First-principles data

At the GGA-PBEsol level, a neutral Si vacancy in GeSiO4 [P-421m] (24-atom cell) (remark: doubtful: the moment doesn't fit the electron count, so bands are partly filled on this k-mesh) shows a total spin moment per cell of 3.637 Bohr magnetons and a largest single-site spin moment (m_max) of 0.498 Bohr magnetons. According to GGA-PBE, a Mn-for-Cd substitution (Mn_{Cd}) in CdHgS₂ [Cm] (25% Mn-doped, under +0.8% (10-10) epitaxial strain) has a total spin moment per cell of 5 Bohr magnetons and a largest single-site spin moment (m_max) of 4.046 Bohr magnetons. According to DFT-LDA, a neutral Al-on-Co antisite defect (Al_{Co}) in CoAl₂O₄ (cobalt aluminate) [Fd-3m] (28-atom supercell) (remark: doubtful: the moment doesn't fit the electron count, so bands are partly filled on this k-mesh) has a total spin moment per cell of 2.768 Bohr magnetons and a largest single-site spin moment (m_max) of 2.237 Bohr magnetons. According to GGA-PBE, a Nb-for-Ge substitution (Nb_{Ge}) (site 1 of 2) in HfZrGe₂O₈ [I-4] (1 out of 4) has a total spin moment per cell of 1 Bohr magnetons. According to GGA-PBE, a Cl-for-O substitution (Cl_{O}) (6-fold site) in BaTiO₃ (barium titanate) [Cmm2] ((110)-oriented, in-plane biaxial strain of +2.4%, 1 of 18 sites doped) (remark: doubtful) has a total spin moment per cell of 0.184 Bohr magnetons and a largest single-site spin moment (m_max) of 0.032 Bohr magnetons. According to GGA-PBE, a neutral In-on-Ta antisite in wolframite InTaO4 [P2/c] (24-atom cell) has a total spin moment per cell of 2 Bohr magnetons and a largest single-site spin moment (m_max) of 0.237 Bohr magnetons. At the GGA-PBEsol level, a neutral Ti vacancy (site 2 of 3) in ZrTi3O8 [Pm] (24-atom cell) shows a total spin moment per cell of 2 Bohr magnetons. According to revPBE+D3(BJ), a neutral I-site vacancy (V_{I}) (site 1 of 4) in PbCdI₄ [P3m1] (24-atom supercell) has a total spin moment per cell of 1 Bohr magnetons and a largest single-site spin moment (m_max) of 0.232 Bohr magnetons. At the PBE+D3 level, Ga₁₂SbTe₈Se₃ [P31m] (mid pair) shows a total spin moment per cell of 0.000 Bohr magnetons and a largest single-site spin moment (m_max) of 0.000 Bohr magnetons. At the DFT-LDA level, a neutral Al-site vacancy (V_{Al}) in GaAl₃N₄ [P-43m] (32-atom supercell) shows a total spin moment per cell of 3 Bohr magnetons and a largest single-site spin moment (m_max) of 0.408 Bohr magnetons. According to GGA-PBEsol, a neutral Se interstitial (Seᵢ) in MnSe (manganese selenide) [C2/m] (biaxial ε_∥ = +2% on (11-20), 36 atoms/cell) (remark: doubtful) has a total spin moment per cell of 0.000 Bohr magnetons. According to vdW-DF, a Bi-for-Mo substitution (Bi_{Mo}) (site 1 of 4) in Mo₄S₅Se₃ [P3m1] (1 out of 12) (remark: doubtful) has a total spin moment per cell of 0.478 Bohr magnetons and a largest single-site spin moment (m_max) of 0.198 Bohr magnetons. According to r2SCAN+rVV10, a neutral Ga-site vacancy (V_{Ga}) (site 4 of 4) in Ga₄TeSe₃ [P3m1] (32-atom supercell) (remark: doubtful) has a total spin moment per cell of 0.433 Bohr magnetons and a largest single-site spin moment (m_max) of 0.065 Bohr magnetons. At the GGA-PBEsol level, a Eu-for-In substitution (Eu_{In}) in InGaN₂ [P-4m2] ((001) biaxial strain ε_∥ = -0.5% (ordered-cell indexing), 25% Eu) shows a total spin moment per cell of 6 Bohr magnetons and a largest single-site spin moment (m_max) of 5.947 Bohr magnetons. At the GGA-PBE level, a neutral F-site vacancy (V_{F}) (4-fold site) in Li₂MnF₄ [Cmmm] (28-atom supercell) shows a total spin moment per cell of 19 Bohr magnetons and a largest single-site spin moment (m_max) of 4.917 Bohr magnetons. According to GGA-PBE, a neutral Cu-site vacancy (V_{Cu}) (5-fold site) in LiCuO [C2/m] (24-atom supercell) (remark: doubtful: the moment doesn't fit the electron count, so bands are partly filled on this k-mesh) has a total spin moment per cell of 0.874 Bohr magnetons and a largest single-site spin moment (m_max) of 0.141 Bohr magnetons. At the rSCAN level, a neutral N-site vacancy (V_{N}) in willemite-II silicon nitride (28-atom supercell) shows a total spin moment per cell of 1 Bohr magnetons and a largest single-site spin moment (m_max) of 0.103 Bohr magnetons. According to WC, an In-for-Ti substitution (In_{Ti}) in tausonite (strontium titanate) (25% In doping) (remark: doubtful) has a total spin moment per cell of 0.135 Bohr magnetons and a largest single-site spin moment (m_max) of 0.011 Bohr magnetons. At the rev-vdW-DF2+U level, a P-for-Te substitution (P_{Te}) in CrSiTe₃ (chromium silicon telluride) [R-3] (1 out of 18) (remark: doubtful: the moment doesn't fit the electron count, so bands are partly filled on this k-mesh) shows a total spin moment per cell of 17.31 Bohr magnetons and a largest single-site spin moment (m_max) of 3.548 Bohr magnetons. At the GGA-PBEsol level, a neutral Cl-site vacancy (V_{Cl}) in a sheet of LuInAsCl (36-atom supercell) shows a total spin moment per cell of 1 Bohr magnetons and a largest single-site spin moment (m_max) of 0.044 Bohr magnetons. At the GGA-PBE level, a neutral H interstitial defect (Hᵢ) in PbGeC₂ [P-4m2] (32-atom supercell) shows a total spin moment per cell of 0.905 Bohr magnetons and a largest single-site spin moment (m_max) of 0.227 Bohr magnetons. According to RPBE, a W-for-Nb substitution (W_{Nb}) in KLi₄NbO₅ [P-1] (1 out of 4) has a total spin moment per cell of 1 Bohr magnetons and a largest single-site spin moment (m_max) of 0.676 Bohr magnetons. According to GGA-PBEsol, a neutral Sc-site vacancy (V_{Sc}) in ScAlN₂ [Pmmm] (64-atom supercell under +1.6% (100) biaxial strain ({110} of the parent cubic lattice)) (remark: doubtful) has a total spin moment per cell of 0.477 Bohr magnetons and a largest single-site spin moment (m_max) of 0.122 Bohr magnetons. According to GGA-PBE, a Ge-for-P substitution (Ge_{P}) in wurtzite aluminum phosphide [P6₃mc] (1 out of 18) (remark: doubtful) has a total spin moment per cell of 0.500 Bohr magnetons and a largest single-site spin moment (m_max) of 0.072 Bohr magnetons. According to PW91, a neutral O interstitial (Oᵢ) in eskolaite (chromia) (40-atom supercell) has a total spin moment per cell of 0.000 Bohr magnetons and a largest single-site spin moment (m_max) of 2.589 Bohr magnetons. At the GGA-PBE level, a Fe-for-Co substitution (Fe_{Co}) in TaCo₂ [Fd-3m] (1 out of 16) (remark: doubtful) shows a total spin moment per cell of 6.332 Bohr magnetons. At the rev-vdW-DF2 level, a Pd-for-Li substitution (Pd_{Li}) in ferroelectric lithium tantalate (1 out of 8) shows a total spin moment per cell of 0.998 Bohr magnetons and a largest single-site spin moment (m_max) of 0.728 Bohr magnetons. According to WC, a neutral O interstitial (Oᵢ) in AgInFe₄O₈ [I-4m2] (28-atom supercell) (remark: doubtful) has a total spin moment per cell of 0.480 Bohr magnetons and a largest single-site spin moment (m_max) of 3.761 Bohr magnetons. At the HSEsol level, a Pb-for-In substitution (Pb_{In}) in InGa₂N₃ [P6₃mc] (1 out of 6) (remark: doubtful) shows a total spin moment per cell of 0.500 Bohr magnetons and a largest single-site spin moment (m_max) of 0.137 Bohr magnetons. At the GGA-PBEsol level, a Pb-for-In substitution (Pb_{In}) in wurtzite indium nitride [P6₃mc] (25% Pb doping) (remark: doubtful) shows a total spin moment per cell of 0.084 Bohr magnetons and a largest single-site spin moment (m_max) of 0.034 Bohr magnetons. At the GGA-PBEsol level, a neutral Hg vacancy in CsHgF3 [P4/mmm] (under -1.2% of biaxial strain in the (001) plane, 30-atom cell) (remark: doubtful) shows a total spin moment per cell of 0.406 Bohr magnetons and a largest single-site spin moment (m_max) of 0.038 Bohr magnetons. At the MS2 level, a neutral Na-site vacancy (V_{Na}) in jadeite (NaAlSi₂O₆) (40-atom supercell) shows a total spin moment per cell of 1 Bohr magnetons and a largest single-site spin moment (m_max) of 0.155 Bohr magnetons.